DFT results

We ran r2SCAN+rVV10 on the reaction O-H* + Ru(EtCp)(NC4H4) → O-Ru(EtCp)* + pyrrole (Ru(EtCp)(NC4H4) = (ethylcyclopentadienyl)(pyrrolyl)ruthenium) on methylated a-SiO2 slab modeling SiOCH, bearing 2.8 Si-CH3 groups and 1.4 OH groups per nm² (1.45 nm² supercell) (remark: one patch of a glass that a learned potential made; the slab may have a lower form) and found that its lower bound on the imaginary frequency of the transition state is 122 1/cm and its ZPE correction to the transition-state energy, relative to the separated reactants is 0.03 eV. We ran r2SCAN+rVV10 on the etch step (*Ge)(*GeH)(*Si)Si(OH) + HCl(g) → (*Ge)(*GeH)(*Si)SiCl + H2O(g) (HCl replacing OH) on Si0.5Ge0.5(100) surface with OH on the Si atom and H on the Ge atom of every dimer, on alternating sides of the dimer row (scission of the 1.66 Å bond at the Si center initially coordinated by one O (1.66 Å), one Si (2.36 Å) and two Ge (2.40, 2.47 Å), 1.22 nm² cell) (remark: one random arrangement of the alloy; so low a frequency is only rough) and found that its lower bound on the imaginary frequency of the transition state is 131 1/cm.